Simulation summary

| formula | symmetry | theory | remark | result |
|---|---|---|---|---|
| GaPO₂S₂ | #5 | r2SCAN shifted to the HSE06 gap | - | long-wavelength refractive index 1.94; high-frequency dielectric constant 3.77; refractive index at 589 nm 1.99; Δn(λ → ∞) 0.126; 589 nm birefringence 0.145; Abbe value 29 |
| DyTa₇O₁₉ | #188 | r²SCAN | - | enthalpy of formation -3.20 eV atom⁻¹ |
| InCrSn2Cl8 | P-1 | r2SCAN+U+rVV10 | - | ΔE_hull 49 meV per atom; mass per unit volume 3.62 g cm⁻³; formation energy per atom including spin-orbit coupling -1.169 eV atom⁻¹ |
| Cu₂HgSiTe₃S | #8 | r2SCAN+rVV10 | - | Cu 3d electron count per atom (filled states) 9.8; occupied Cu 3d band center relative to the valence band maximum -2.33 eV; Hg 5d electron count per atom (filled states) 10; occupied Hg 5d band center relative to the valence band maximum -7.48 eV; Si 3p electron count per atom (filled states) 2.4; Te 5s electron count per atom (filled states) 1.8 |
| Bi2TeSe2 | Immm | r2SCAN+rVV10 shifted to the HSE06 gap | - | calculated offset of the absorption onset above the band gap 0.16 eV; direct absorption onset at α = 10 μm⁻¹ 1.28 eV; direct contribution to the absorption coefficient at 589 nm 74 per μm; maximum theoretical PV efficiency for a 0.5-micrometer-thick absorber (direct absorption only) 20.6 % |
| Rb₃AgNp₂O₉ | #164 | r²SCAN | - | Np 5f electron count per atom (filled states) 3.5; occupied Np 5f band center relative to the valence band maximum -2.70 eV; O 2p electron count per atom (filled states) 4.6; occupied O 2p band center relative to the valence band maximum -2.70 eV |
| K₂CaInSb₂ | #72 | r2SCAN+rVV10 | - | average volume per atom 35.9 Å3/atom |
| ScZrRuIr | F-43m | r²SCAN | metallic, and in good metals electrons carry most of the heat | electronic contribution to the thermal conductivity at 300 K (Wiedemann–Franz law) 49 W/m-K; Pugh's ratio B/G 2.13; longitudinal wave velocity 5.38 km s⁻¹; transverse acoustic velocity 2.89 km s⁻¹; Debye velocity 3.23 km s⁻¹; Debye temperature 374 K; κph,min 0.94 W/m-K |